Simulation summary

Formula & Space group & Case & Functional & Result \\
\hline
Hf2CuYN4 & Cmcm, no. 63 & - & GGA-PBEsol & unit-cell parameter a 3.218 Å; unit-cell edge length b 10.65 Å; c-axis length 11.01 Å; density ρ 9.957 g cm⁻³; average nearest-neighbour interatomic distance 2.075 Å \\
Ni3Pt4Cu & P4/mmm & - & GGA-PBEsol & unit-cell parameter a 2.694 Å; c-axis length 14.27 Å; density ρ 16.36 g cm⁻³; average nearest-neighbour interatomic distance 2.601 Å; distance from platinum to the closest atom in its first coordination shell 2.591 Å; maximum distance from Pt to its first-shell neighbors 2.694 Å \\
CuNi5 & P-6m2, no. 187 & -0.75% biaxial strain in the (0001) plane & GGA-PBEsol & unit-cell parameter a 2.435 Å; c-axis length 12.20 Å; density ρ 9.461 g cm⁻³; average nearest-neighbour interatomic distance 2.435 Å; distance from copper to the closest atom in its first coordination shell 2.435 Å; maximum distance from Cu to its first-shell neighbors 2.507 Å \\
CH4N2Se & P4/nmm, no. 129 & at 0.5 GPa & HSE06+D3 & unit-cell parameter a 5.526 Å; c-axis length 6.237 Å; density ρ 2.145 g cm⁻³; average nearest-neighbour interatomic distance 1.158 Å; distance from nitrogen to the closest atom in its first coordination shell 1.029 Å; maximum distance from N to its first-shell neighbors 1.182 Å \\